## transition state of hydrogen in-diffusion at the (111) surface of rhodium, the most weakly bound atom of an adsorbed layer of 14.2 H atoms/nm² (8 per cell), with the others left on the surface, between its most stable site up to 2.15 Å deep and that 2.15 to 4.3 Å deep
rev-vdW-DF2 results
maximum host displacement Δr_max due to all H atoms in the cell: 0.12 Å
lattice distortion energy of the host per cell, induced by all H atoms together: 0.46 eV

## interstitial C in the subsurface of Al/Sc-terminated Al3Sc(111), C areal density 1.1 nm⁻², energetically preferred site between 2.15 and 4.3 Å deep
rev-vdW-DF2 results
remark: run without spin, though it may be magnetic
Δr_max (host atoms): 0.20 Å
host deformation energy: 0.19 eV

## the transition state for diffusion of O into the Ru(0001) surface, 1.7 O atoms/nm², between its most stable site on the surface and that up to 2.15 Å deep
rev-vdW-DF2 results
Δr_max (host atoms): 1.07 Å
host deformation energy: 2.59 eV